First-principles data

In0.25Ga0.75As0.4375P0.5625/AlAs heterojunction on GaAs(001) by HSE06 + spin-orbit coupling -> conduction band offset of the second layer with respect to the first layer 0.0325 eV, valence band offset of the first layer with respect to the second layer 0.341 eV, calculated band gap Eg of the first layer 1.60 eV, calculated band gap Eg of the second layer 1.97 eV
F-43m InSb(100) on P41212 TeO2(101) by r2SCAN+rVV10 -> interfacial work of separation 0.673 J/m², shortest film–substrate distance 2.12 Å, interface dipole (ID) -0.252 eV
PdSi(101)/KTaO3(110) stack, lattice match 2 by r2SCAN+rVV10 (remark: this method failed a lab check: work of separation) -> interfacial work of separation 0.827 J/m²
InAs/InGaSb (In fraction 0.5) heterojunction on GaSb(001) by HSE06 + spin-orbit coupling -> conduction band offset of the second layer with respect to the first layer 0.793 eV, valence band offset of the first layer with respect to the second layer -0.728 eV, calculated band gap Eg of the first layer 0.263 eV, calculated band gap Eg of the second layer 0.328 eV
BaO(100) on top of Bi2MoO6(100) by r2SCAN+rVV10 with HSE06 band edges -> valence band offset of the film with respect to the substrate 0.983 eV, conduction band offset of the film with respect to the substrate 1.16 eV
bilayer LaGeI by r2SCAN+rVV10 (remark: this method failed a lab check: normal stiffness) -> normal interface stiffness (Knn) 31.7 GPa/nm
Na2Fe2GeO6 in P43 by r2SCAN+U -> largest atom-resolved magnetic moment 3.70 μB, magnetization 0.00 T, FM stabilisation energy against the most favourable competing order -183.6 meV per magnetic atom
4H SiC(11-20) contacted by Zr(10-10) by r2SCAN+rVV10 with HSE06 band edges (remark: this method failed a lab check: a barrier's change between two metals on one substrate) -> electron injection barrier 1.55 eV, hole injection barrier 1.59 eV
LaPt/ZrO2 interface by r2SCAN (remark: a learned potential made the glass; this method failed a lab check: effective work function on HfO₂) -> gate electrode EWF 3.49 eV
Sc2NbMoC3H in R3m by r2SCAN -> formation energy per atom -0.66 eV/atom
CdBr2(0001) [4H polytype]/Pb3O4(110) stack by r2SCAN+rVV10 -> interfacial work of separation 0.218 J/m², shortest film–substrate distance 3.18 Å, interface dipole (ID) 0.0201 eV
Sc3CuO in Pm-3m by r2SCAN (remark: the crystal is unstable) -> −ΔE for reaction with Mg(s) 0.03 eV per Mg atom
GaSb/AlAs0.5Sb0.5 on GaSb(001) by HSE06 + spin-orbit coupling -> conduction band offset of the second layer with respect to the first layer 0.116 eV, valence band offset of the first layer with respect to the second layer 0.614 eV, calculated band gap Eg of the first layer 0.589 eV, calculated band gap Eg of the second layer 1.32 eV
CdZnTe2(100) [zincblende (110)]/Sr2Nb2O7(010) stack by r2SCAN+rVV10 -> interfacial work of separation 0.269 J/m², shortest film–substrate distance 2.33 Å, interface dipole (ID) 0.225 eV
pyrochlore Y2Ge2O7 in Fd-3m by HSE06 -> calculated Eg^dir 5.31 eV, calculated band gap in the presence of spin-orbit coupling 5.19 eV
P63mc CdS(11-20) on Fm-3m Na2Te(110) by r2SCAN+rVV10 with HSE06 band edges -> valence band offset of the film with respect to the substrate -0.499 eV, conduction band offset of the film with respect to the substrate -1.03 eV
Cr(110) coating on corundum-type Al2O3(11−20) by r2SCAN+rVV10 (remark: this method failed a lab check: a work of adhesion's change between two substrates) -> interfacial work of separation 2.24 J/m², adhesion energy Wad (capped at twice the metal's surface energy) 2.24 J/m², Young–Dupré contact angle 107 °; vs measured: Cr on Al2O3: work of adhesion = 2.02 J/m² (single crystal, (0001) face, liquid metal)
monolayer antimonene/TiN(110) interface by r2SCAN+rVV10 with HSE06 band edges (remark: the sheet didn't stay whole; this method failed a lab check: a barrier's change between two contacts, against spectra) -> electron injection barrier 0.750 eV, hole injection barrier 0.719 eV
Zr6In2N in Fm-3m by r2SCAN -> formation energy per atom -0.64 eV/atom
Au(111)/PbI2(0001) stack by r2SCAN+rVV10 -> shortest film–substrate distance 3.13 Å, interface dipole (ID) 0.849 eV
ZnCdSe (Zn fraction 0.1875)/ZnMgSe (Zn fraction 0.375) heterojunction on Zn0.375Cd0.625Se(001) by HSE06 + spin-orbit coupling -> conduction band offset of the second layer with respect to the first layer 0.918 eV, valence band offset of the first layer with respect to the second layer 0.460 eV, calculated band gap Eg of the first layer 1.47 eV, calculated band gap Eg of the second layer 2.85 eV
MgBr2(0001) contacted by Sb(0001) by r2SCAN+rVV10 with HSE06 band edges (remark: this method failed a lab check: a barrier's change between two metals on one substrate) -> electron injection barrier 1.71 eV, hole injection barrier 3.75 eV
Ti(0001)/SrO(100) stack by r2SCAN+rVV10 -> shortest film–substrate distance 1.99 Å, interface dipole (ID) 4.35 eV
FeCo(110)/BaSnO3(110) stack by r2SCAN+rVV10 (remark: this method failed a lab check: work of separation) -> interfacial work of separation 2.41 J/m²